{"formula": "TlCuO", "sg": "P21/m", "xc": "r2SCAN meta-GGA", "net magnetization [μ_B/atom]": 0.00}
{"formula": "RbGaO2", "sg": "Pna21", "xc": "r2SCAN meta-GGA", "net magnetization [μ_B/atom]": 0.00}
{"formula": "Sr2Se2S", "sg": "I41md", "xc": "r2SCAN+rVV10", "net magnetization [μ_B/atom]": 0.00}
{"formula": "FeB-type HfB", "sg": "Pnma", "xc": "r2SCAN+rVV10", "net magnetization [μ_B/atom]": 0.00}
{"formula": "Tl2CaS2", "sg": "R-3m", "xc": "r2SCAN+rVV10", "net magnetization [μ_B/atom]": 0.00}
{"formula": "CaNiSn", "sg": "Pnma", "xc": "r2SCAN meta-GGA", "net magnetization [μ_B/atom]": 0.00}
{"formula": "In2Te", "sg": "I4/mmm", "xc": "r2SCAN+rVV10", "net magnetization [μ_B/atom]": 0.00}
{"formula": "K7Li4Ca4Au4", "sg": "I4/mmm", "xc": "r2SCAN meta-GGA", "net magnetization [μ_B/atom]": 0.00}
{"formula": "marcasite-type RuAs2", "sg": "Pnnm", "xc": "r2SCAN meta-GGA", "net magnetization [μ_B/atom]": 0.00}
{"formula": "Hg3BO3", "sg": "R-3", "xc": "DFT (PBEsol)", "net magnetization [μ_B/atom]": 0.00}
{"formula": "AuInS2", "sg": "R-3m", "xc": "r2SCAN+rVV10", "net magnetization [μ_B/atom]": 0.00}
{"formula": "CaMgGeO4", "sg": "Pnma", "xc": "r2SCAN+rVV10", "net magnetization [μ_B/atom]": 0.00}
{"formula": "Zr2TlC MAX phase", "xc": "r2SCAN meta-GGA", "net magnetization [μ_B/atom]": 0.00}
{"formula": "Rb2PtCd", "sg": "P-3m1", "xc": "r2SCAN meta-GGA", "net magnetization [μ_B/atom]": 0.00}
{"formula": "Th2PON", "sg": "Amm2", "xc": "HSE06 hybrid DFT", "net magnetization [μ_B/atom]": 0.00}
{"formula": "Rb2Zn2AsP", "sg": "P-6m2", "xc": "r2SCAN meta-GGA", "net magnetization [μ_B/atom]": 0.00}
{"formula": "LiN3", "sg": "P6/mmm", "xc": "r2SCAN meta-GGA", "net magnetization [μ_B/atom]": 0.00}
{"formula": "cubic RbMgF3", "xc": "r2SCAN+rVV10", "net magnetization [μ_B/atom]": 0.00}
{"formula": "VPt3", "sg": "Pm-3m", "xc": "r2SCAN meta-GGA", "net magnetization [μ_B/atom]": 0.34, "experimental value": "saturation moment per atom 0.0253 μB (Cu3Au type, atomically ordered)"}
{"formula": "KB2PO6", "sg": "Pna21", "xc": "r2SCAN+rVV10", "net magnetization [μ_B/atom]": 0.00}
{"formula": "AuAlGeSe4", "sg": "C2", "xc": "r2SCAN meta-GGA", "net magnetization [μ_B/atom]": 0.00}
{"formula": "Al(OH)3", "sg": "P-1", "xc": "r2SCAN+D4", "net magnetization [μ_B/atom]": 0.00}
{"formula": "rock-salt RbH", "sg": "Fm-3m", "xc": "HSE06 hybrid DFT", "net magnetization [μ_B/atom]": 0.00}
{"formula": "SrRh3Tl5", "sg": "P6/mmm", "xc": "r2SCAN meta-GGA", "remark": "the magnetic order is undecided", "net magnetization [μ_B/atom]": 0.08}
{"formula": "RbCu2Si", "sg": "P-6m2", "xc": "r2SCAN meta-GGA", "net magnetization [μ_B/atom]": 0.05}
{"formula": "Ca2Pd2NH", "sg": "Pmmm", "xc": "r2SCAN meta-GGA", "net magnetization [μ_B/atom]": 0.00}
{"formula": "BiPO4", "sg": "I-42m", "xc": "r2SCAN meta-GGA", "net magnetization [μ_B/atom]": 0.00}
{"formula": "TlInS2", "sg": "Fd-3m", "xc": "r2SCAN+rVV10", "net magnetization [μ_B/atom]": 0.00}
{"formula": "CaRuN", "sg": "P42/mmc", "xc": "r2SCAN meta-GGA", "remark": "the magnetic order is undecided", "net magnetization [μ_B/atom]": 0.04}
{"formula": "PbHgSnTe3", "sg": "R3m", "xc": "r2SCAN+rVV10", "net magnetization [μ_B/atom]": 0.00}
{"formula": "Tl4(OH)Cl3", "sg": "R3m", "xc": "vdW-DF-cx", "net magnetization [μ_B/atom]": 0.00}
{"formula": "Li2Mg2In3P5", "sg": "I-4m2", "xc": "r2SCAN+rVV10", "net magnetization [μ_B/atom]": 0.00}